Simulation summary

[DFT (PBEsol)] C1 N2 Nb2 V1 (space group P3m1), F_C (6-fold site), sublattice concentration 1/8: electronic density of states near the Fermi level (within about 0.4 eV) = 0.416 states/eV per atom
[r²SCAN+SOC] Rh2 Ta1 Zn1 (space group I4/mmm), (1 0 0) surface plane, 4.1 Å thick: surface energy per unit area = 2.3 J m-2
[DFT (r2SCAN)] Ag2 In1 Y3 (space group P4/mmm), (1 0 1) surface plane, 6.8 Å thick: vacuum work function = 3.5 eV
[rVV10] Cl2 La2 Pb1 (space group P3̄m1), neutral Cl_Pb, supercell of 30 atoms: total magnetic moment per cell = 0.902 μ_B, largest atomic spin magnetic moment = 0.065 μ_B
[DFT (PBEsol)] Bi1 Co1 Cu1 Sn1 (space group P3m1), neutral V_Cu, 36-atom host supercell, chemical potentials taken from the elemental phases: formation energy E_f = 0.4 eV
[DFT (r2SCAN)] Al3 Co1 Ru2 (space group P4/mmm), (1 0 1) surface plane, 5.6 Å thick (remark: doubtful): electronic density of states near the Fermi level (within about 0.2 eV) = 0.970 states/eV per atom
[DFT (PBEsol)] Cd1 Mg6 O8 Zn1 (space group C2/m), neutral V_O (site 2 of 4), 32-atom host supercell, chemical potentials taken from the elemental phases: formation energy E_f = 4.5 eV
[mBEEF] ZrAgZn2 (space group P4/mmm), W substituting for Zr, 1 in 8: electronic density of states near the Fermi level (within about 0.4 eV) = 0.486 states/eV per atom
[DFT (PBEsol)] P2 Pd1 Rb2 (space group Cmcm): formation energy per atom = -0.5 eV per atom
[GW (G0W0 from r²SCAN)] Li3NbO4 (space group I-43m), N substituting for O (next to 3 Li and 3 Nb), 1 in 16: calculated largest E_g near the Fermi energy = 2.870 eV, calculated HOMO-LUMO gap = 2.274 eV
[DFT (PBEsol)] Al1 As1 B4 N4 (space group I4̄m2), neutral V_As, 50-atom host supercell, chemical potentials taken from the elemental phases: formation energy E_f = -3.5 eV
[r²SCAN+rVV10] Mn1 Pt2 Zn8 (space group Immm), (0 1 0) surface plane, 3.5 Å thick (remark: not the ground state): electronic density of states near the Fermi level (within about 0.2 eV) = 0.503 states/eV per atom, largest atomic spin magnetic moment = 4.396 μ_B
[PBEsol+D3(BJ)] Bi2 Ca2 Cd1 (space group Cmc2₁), (1 0 0) surface plane, 9.5 Å thick: electron affinity = 3.7 eV
[hybrid DFT (HSE06)] Ag2 Cu2 O3 (space group Fddd): largest atomic spin magnetic moment = 0.688 μ_B
[r²SCAN+SOC] Ta2WMo2 (space group Fmm2), (010) surface, 9.1 Å film: surface energy per unit area = 2.9 J m-2
[DFT (r2SCAN)] Hf1 Si8 Ti1 Zr2 (space group Amm2), Nb_Zr, sublattice concentration 1/8: lattice constant a = 7.267 angstrom, b lattice parameter = 3.632 angstrom, lattice constant c = 14.42 angstrom, average distance from the dopant site to its 10 nearest neighbors = 2.770 angstrom, volume change per atom = -0.831 %
[OFR2] KRbAsOF5 (space group Imm2): mixing energy relative to Rb₂AsOF₅ and K₂AsOF₅ in the I4mm structure = 3.853 meV/atom
[DFT (PBEsol)] Cd2 Mg2 Se1 Te3 (space group C2): bulk modulus B = 41 GPa
[HSE06+D3] Mg1 Mn2 O8 (space group P3̄m1), sheet, 1 monolayer: calculated direct band gap = 3.156 eV, directionally averaged hole effective mass (harmonic mean) = 1.821 m_e
[r²SCAN+SOC] Be2 Hf1 (space group P6/mmm), (112̄0) surface plane, 3.8 Å thick: vacuum work function = 4.2 eV
[HSE12s] Au2 N1 Sr4 (space group I4/mmm): electronic density of states near the Fermi level (within about 0.4 eV) = 0.406 states/eV per atom
[DFT (r2SCAN)] GdFe2B2 (space group I4/mmm): electronic density of states near the Fermi level (within about 0.4 eV) = 0.569 states/eV per atom, spin polarisation near the Fermi level = -43.35 %, largest atomic spin magnetic moment = 6.832 μ_B
[hybrid DFT (HSE06)] Ba8 Fe3 Ga1 Se4 (space group Cm): largest atomic spin magnetic moment = 3.101 μ_B
[BEEF-vdW] Pd3 Ti1 Zn2 (space group P4/mmm), (1 0 1) surface plane, 11.0 Å thick: vacuum work function = 4.4 eV
[DFT (r2SCAN)] PbCo2F6 (space group P-31m): lattice constant a = 5.376 angstrom, lattice constant c = 5.214 angstrom
[DFT (r2SCAN)] Mg2STe (space group R3m), (11-20) surface, 10.6 Å film: surface energy per unit area = 0.4 J m-2
[optPBE-vdW] Ga5 Mg2 (space group I4/mmm), neutral V_Ga (8-fold site), supercell of 28 atoms, under magnesium-rich conditions (remark: doubtful: it includes the strain energy of another functional's geometry): formation energy E_f = 0.7 eV
[hybrid DFT (HSE06)] Al2 Ga3 N1 P4 (space group Cm): lattice constant a = 12.32 angstrom, b lattice parameter = 3.737 angstrom, lattice constant c = 9.137 angstrom, mass density = 3.655 g/cm³, ⟨d_NN⟩ = 2.192 angstrom, β angle of the conventional unit cell = 120.0 degrees
[PBEsol+DMFT] Cu2 Ni1 Ti1, (001) film, ~10 Å thick ({001} of the parent tetragonal lattice): calculated band gap = 0.0 eV
[hybrid DFT (HSE06)] Al2 As1 Ga4 P4 Sb1 (space group Cmmm): calculated band gap = 0.0 eV
[DFT (PBEsol)] B1 Pd2 (space group Pnnm): electronic density of states near the Fermi level (within about 0.4 eV) = 0.264 states/eV per atom
[r²SCAN+rVV10] Al1 Co1 Ti1 (space group I4mm), neutral V_Ti, supercell of 27 atoms: electronic density of states near the Fermi level (within about 0.4 eV) = 0.806 states/eV per atom